Calculated properties

Formula; Space group; Method; Remark; Mixing enthalpy with respect to Pm RuPd3Ge4 and Pm RuPd3Si4 [meV atom⁻¹]
RuPd3Si3Ge; Pm; DFT-LDA; doubtful: it includes the strain energy of another functional's geometry; 12.10